Computed values

CoTa₃ in Pm3̄n by r²SCAN => distance between nearest tantalum atoms 2.53 Å, Ta–Co nearest-neighbor distance 2.83 Å
CdF₅KRb₂ in Immm by r²SCAN => Cd–F nearest-neighbor distance 2.16 Å, Rb–F nearest-neighbor distance 2.72 Å, K–F nearest-neighbor distance 3.13 Å
Gd2Sc2Tl2O in I4/mmm by r²SCAN => Sc–O nearest-neighbor distance 2.22 Å, Gd–O nearest-neighbor distance 2.68 Å, Sc–Tl nearest-neighbor distance 3.08 Å
Ni2Pt5B4 in C2/m by r²SCAN => Ni–B nearest-neighbor distance 2.05 Å, Pt–B nearest-neighbor distance 2.13 Å
As₂HfO₇ in P2₁/c by r²SCAN => As–O nearest-neighbor distance 1.66 Å, Hf–O nearest-neighbor distance 2.04 Å
Ag₂MgSrZn₂ in P3̄m1 by r²SCAN => Ag–Zn nearest-neighbor distance 2.61 Å, Mg–Ag nearest-neighbor distance 2.95 Å, Sr–Zn nearest-neighbor distance 3.45 Å
Ag₃P₆Pd₂₀ in Fm3̄m by r²SCAN => Pd–P nearest-neighbor distance 2.36 Å, Pd–Ag nearest-neighbor distance 2.79 Å
Cu₃SrZn₂ in Cmcm by r²SCAN => distance between nearest copper atoms 2.50 Å, Cu–Zn nearest-neighbor distance 2.50 Å, Sr–Cu nearest-neighbor distance 3.12 Å
ScHfCoNi in F-43m by r²SCAN => Hf–Co nearest-neighbor distance 2.74 Å, Sc–Co nearest-neighbor distance 2.74 Å, Sc–Ni nearest-neighbor distance 2.74 Å
Ag₂AlScTe₄ in I4̄ by r2SCAN+rVV10 => Al–Te nearest-neighbor distance 2.62 Å, Ag–Te nearest-neighbor distance 2.78 Å, Sc–Te nearest-neighbor distance 2.79 Å
GaPtRh₂Sc₄ in R3̄m by r²SCAN => Sc–Pt nearest-neighbor distance 2.80 Å, Sc–Rh nearest-neighbor distance 2.81 Å, Sc–Ga nearest-neighbor distance 2.84 Å
C₁₈H₁₀S₂ in P2₁/c by r2SCAN+rVV10 => C–H nearest-neighbor distance 1.08 Å, distance between nearest carbon atoms 1.39 Å, C–S nearest-neighbor distance 1.74 Å